{"compound": "lithium bismuth telluride LiBiTe2", "space_group": "P-3m1", "method": "r2SCAN, averaged at 300 K", "avg. m_h* [m₀]": 0.47}